Calculated properties

r2SCAN gives triclinic TiZrCa₂Si₂O₁₀ [P1̄, no. 2] a bulk modulus of 126 GPa.
r2SCAN predicts that YFe2Ga [Pmma] has a bulk modulus of 89 GPa.
r²SCAN+rVV10 predicts that tetragonal barium sulfide BaS₃ [P4̄2₁m, no. 113] has a bulk modulus of 42 GPa.
r2SCAN predicts that Rb2KMg3H9 [P63/mmc] has a bulk modulus of 32 GPa.
PBEsol predicts that chalcopyrite CuBSe₂ has a bulk modulus of 102 GPa.
r²SCAN+rVV10 predicts that orthorhombic SnCd₂O₄ has a bulk modulus of 161 GPa.
r2SCAN gives monoclinic Li-Au-Bi compound Li₃AuBi [P2₁/m, no. 11] a bulk modulus of 37 GPa.
r2SCAN gives rhombohedral Ti₄C₃N [R3̄m, no. 166] a bulk modulus of 271 GPa.
r2SCAN predicts that cubic Co-V-Al compound Co₂VAl [Fm3̄m, no. 225] has a bulk modulus of 206 GPa.
r²SCAN+rVV10 gives rock-salt SrS a bulk modulus of 54 GPa. Measurements on SrS (Fm-3m) find a bulk modulus of 58 GPa.
r2SCAN gives monoclinic scandium cobalt germanide Sc₂CoGe₂ [C2/m, no. 12] a bulk modulus of 111 GPa.
r²SCAN+rVV10 predicts that dolomite CaMg(CO3)2 [R-3] has a bulk modulus of 103 GPa. When CaMg(CO3)2 (R-3) is measured, the bulk modulus is 94.9 GPa (dolomite).
r²SCAN+rVV10 predicts that orthorhombic magnesium zinc sulfide MgZn₂S₃ [Cmc2₁, no. 36] has a bulk modulus of 73 GPa.
r2SCAN predicts that tetragonal SnMg₂GeN₄ [I4̄2m, no. 121] has a bulk modulus of 152 GPa.
r²SCAN+rVV10 predicts that CaCd2Sb2 [P-3m1] has a bulk modulus of 47 GPa.
r2SCAN predicts that orthorhombic iron germanide FeGe₃ [Cmce, no. 64] has a bulk modulus of 78 GPa.
r2SCAN predicts that VCr3 [Fm-3m] has a bulk modulus of 115 GPa.
r²SCAN+rVV10 predicts that rhombohedral K₃B₆O₁₀Br [R3m, no. 160] has a bulk modulus of 59 GPa.
r2SCAN gives tetragonal europium palladium gold germanide Eu₂Pd₃AuGe₄ [P4̄m2, no. 115] a bulk modulus of 94 GPa.
r2SCAN gives orthorhombic lanthanum manganese silicide LaMn₄Si₂ [Cmmm, no. 65] a bulk modulus of 81 GPa.
r2SCAN gives cubic Sc-Ni-Au compound ScNi₄Au [F4̄3m, no. 216] a bulk modulus of 178 GPa.
r²SCAN+rVV10 gives cubic beryllium telluride BeTe [F4̄3m, no. 216] a bulk modulus of 61 GPa. In the lab, it shows a bulk modulus of 66.8 GPa.
r2SCAN predicts that perovskite VLaO₃ [Pnma, no. 62] has a bulk modulus of 180 GPa.
r2SCAN gives tetragonal titanium copper antimonide Ti₅CuSb₂ [I4/mcm, no. 140] a bulk modulus of 122 GPa.